First-principles data

Crystal & Case & Method & Remark & Result \\
\hline
O-decorated As vacancy near the Al$_2$O$_3$ interface on the As-terminated In$_{0.5}$Ga$_{0.5}$As(001) surface & depth 1.1 Å in the In$_{0.5}$Ga$_{0.5}$As, upper As-terminated (001) face against Al$_2$O$_3$, interface 1 & r2SCAN & one site in one model; one charge is only metastable; the same calculation in HSE06 missed its lab check & thermodynamic charge transition level ε(+1/0) referenced to the In$_{0.5}$Ga$_{0.5}$As valence band maximum 0.74 eV \\
As vacancy near the interface of pseudomorphic In$_{0.5}$Ga$_{0.5}$As on InP(001) & at a depth of 6.6 Å in the In$_{0.5}$Ga$_{0.5}$As from interface 1, with 2 Ga + 2 In as nearest neighbors & r2SCAN & one site in one model; one charge is only metastable; not converged with the cell's size; the same calculation in HSE06 missed its lab check & thermodynamic charge transition level ε(+1/-1) referenced to the In$_{0.5}$Ga$_{0.5}$As valence band maximum 0.49 eV; thermodynamic charge transition level ε(0/-1) referenced to the In$_{0.5}$Ga$_{0.5}$As valence band maximum 0.46 eV; thermodynamic charge transition level ε(-1/-2) referenced to the In$_{0.5}$Ga$_{0.5}$As valence band maximum 0.87 eV \\